Computed values

At the r²SCAN+rVV10 level, a wurtzite-structured Zn$_{0.67}$Mg$_{0.33}$O(0001) thin film with nitrogen-terminated MoN(0001) top and bottom electrodes shorted together (8 cation planes thick, ordered alloy with zigzag chains of the rarer cation, NiAs-type MoN strained to fit the film, abrupt single-domain model, planes counted from the interface that the polarization points away from) (remark: not checked against measurements; an electrode reconstructed) shows a mean net Bader charge on the cations of cation layer 1 of 1.46 e, a mean net Bader charge on the cations of cation layer 2 of 1.44 e, a mean net Bader charge on the cations of cation layer 3 of 1.41 e, a mean net Bader charge on the cations of cation layer 4 of 1.41 e, a mean net Bader charge on the cations of cation layer 5 of 1.41 e and a mean net Bader charge on the cations of cation layer 6 of 1.41 e.

According to r²SCAN+rVV10, a wurtzite Al$_{0.67}$Sc$_{0.33}$N(0001) film sandwiched between Ti-terminated TiN(111) electrodes under short-circuit conditions (8 cation planes thick, ordered alloy with zigzag chains of the rarer cation, rock-salt TiN strained to fit the film, single domain, with Al in place of the metal of the electrode's first plane at its top interface, polarized away from the top interface, planes counted from the interface that the polarization points away from) (remark: not checked against measurements; the electrode is strained by up to 5.6%; an interface reacted) has a mean net Bader charge on the cations of cation layer 1 of 1.35 e, a mean net Bader charge on the cations of cation layer 2 of 2.19 e, a mean net Bader charge on the cations of cation layer 3 of 2.23 e, a mean net Bader charge on the cations of cation layer 4 of 2.23 e, a mean net Bader charge on the cations of cation layer 5 of 2.23 e and a mean net Bader charge on the cations of cation layer 6 of 2.23 e.